Computed values

We ran r2SCAN meta-GGA on a Zn atom (bonded to 4 O at 1.94 to 2.06 Å) in a-GaZnO (Ga:Zn = 1:1) (defect-free, quenched sample 5) (remark: such values missed their lab check; a learned potential made the glass; the sign means little, as η is near 1) and found that its quadrupole coupling C_Q of ⁶⁷Zn is -18.3 MHz and its field-gradient asymmetry η is 0.98. When F on C's site next to a vacancy of C in 4H-SiC (space group P63mc) (on the quasi-cubic site of C and the quasi-cubic site of C, net spin 1 μB at charge +2 and 0 μB at charge +1, in a metastable form at charge +1) is calculated with HISS (remark: such values missed their lab check), the emission width at 0 K (electron capture at charge +2) is 0.44 eV and the emission width at 0 K (hole capture at charge +1) is 0.40 eV. We ran r2SCAN meta-GGA on interstitial P in TiAlN2 (space group I41/amd) (most stable site, P takes a site of N and pushes that atom out, P next to 3 Al and 3 Ti and 2 N, host N displaced off the lattice sites) and found that its shortest P-Al distance is 2.22 Å, its shortest P-Ti distance is 2.25 Å, its shortest P-N distance is 2.87 Å and its distance of P from the nearest ideal N site (a vacated one) is 0.09 Å. When Ba on Al's site in AlSb (space group F-43m) is calculated with HSE06 hybrid DFT (remark: not checked against measurements), the highest stable charge is 1 e and the lowest stable charge is -1 e. When a random distribution of Zr on the Al sublattice of Al (space group Fm-3m) (2.9 per 100 lattice sites) is calculated with LDA on PBEsol geometries, the density of states at the Fermi level is 0.42 states/(eV atom). When a self-supporting film (orientation (100), thickness 1.12 nm) of tantalum carbide TaC (space group Fm-3m) (5 atomic layers, 300 K, current along [011]) is calculated with r2SCAN meta-GGA (remark: not checked against measurements), the ballistic conductance per width (Fermi level shifted by -0.2 eV) is 14.5 G₀/nm, the ballistic conductance per width (Fermi level shifted by -0.1 eV) is 14.7 G₀/nm, the ballistic conductance per width (Fermi level shifted by +0.1 eV) is 15.1 G₀/nm and the ballistic conductance per width (Fermi level shifted by +0.2 eV) is 15.3 G₀/nm. We ran optB86b-vdW on r²SCAN geometries on vacancy-mediated Ga diffusion in titanium silicide TiSi (space group Pnma) (on Si's site, paired with a vacancy of Si, axes b < c < a, rich limits set by the pure elements or spontaneous vacancies, ignoring other compounds) (remark: the same calculation in r2SCAN missed its lab check; diffusion in real samples may be far faster) and found that its activation energy of diffusion with equilibrium vacancies (Ti-rich) is 4.06 eV and its activation energy of diffusion with equilibrium vacancies (Si-rich) is 5.60 eV. When one HF molecule on free-standing graphene with a four-atom hole (one C and its three neighbours) is calculated with transition-state theory on HSE06-D3(BJ) on r²SCAN+rVV10 geometries (remark: not checked against measurements; assumes that the spin changes freely; rough, by a factor of ten or more; no tunnelling), the log10 of the rate of crossing the barrier through the sheet in s⁻¹ (per opening, from the gas at 1 bar, 25 °C) is -30.1 and the log10 of the rate of crossing the barrier through the sheet in s⁻¹ (per opening, from the gas at 1 bar, 400 °C) is -10.6. When GaH2(C2H5) + SiH4 → GaH3 + SiH3CH2CH3 (gas-phase ligand exchange) is calculated with ωB97X-D3(BJ), the activation entropy at 298 K and 1 bar (from separated reactants, singlet path) is -157.0 J/(mol K) and the zero-point contribution to the activation enthalpy (from separated reactants, singlet path) is 12.2 kJ/mol. We ran r²SCAN-D4//ωB97X-D3(BJ) on the reactant complex of the gas-phase oxidative addition Mo(EtCp)2 + CH3CH2I → Mo(C2H5)(EtCp)2I (triplet) (remark: not checked against measurements) and found that its enthalpy at 298 K relative to the separated reactants is -12.0 kJ/mol. We ran r²SCAN + T-matrix and Boltzmann transport on Al at an interstitial site in corundum-type Ga2O3 (charge +3, no free-carrier scattering, 1e20 defects/cm³, averaged over directions) (remark: this method missed its lab check on dopants that give free carriers; the defect's scattering is probably a little low) and found that its reduction of the lattice thermal conductivity at 300 K is 26 % and its added thermal resistivity at 300 K is 21 m K/kW. When Si_3≡Si• plus OH near the Si(001) interface with HfSiO4 (0.7 Å into the Si from interface 1, the upper (001) face of Si against HfSiO4) is calculated with HISS (remark: one site in one model; shallow levels aren't counted; a lower structure may be missing; its depth differs with its charge), the stable charge across the gap of Si is 0.00 e.